DFT results

r²SCAN with HSE06 band edges predicts that O on S's site in zinc-blende BeS (F-43m) (in the growth that favours it most) has a formation energy with the Fermi level at midgap of 1.80 eV. r²SCAN with HSE06 band edges gives a substitutional chromium impurity at the arsenic site (Cr_As) in tetragonal As2O5 (P4_12_12) (site 4a at 0.72 0.72 0, in equilibrium with the phases into which the crystal would decompose) a formation energy with the Fermi level at midgap of 1.37 eV.